DFT results

formula	symmetry	case	method	remark	result
As$_3$N$_5$	C2/c	at 10 GPa	r2SCAN meta-GGA	doubtful: the cell's symmetry or starting geometry may have kept it from a lower structure	orientationally averaged effective hole mass (harmonic average) 0.773 m_e
MoW$_3$Se$_7$Te	P3m1	-	r2SCAN+D3(BJ)	-	orientationally averaged effective hole mass (harmonic average) 1.249 m_e
Sb$_2$Se$_2$Te	R3m	shear strain of +1.2% between the [11$\bar{2}$0] and [0001] directions	EV93	-	computed minimum direct band gap 0.555 eV
AlGaN$_2$	P3m1	P3m1-ordered, unlike-pair fraction 12%	r2SCAN meta-GGA	-	ΔE$_f$ -1.18 eV per atom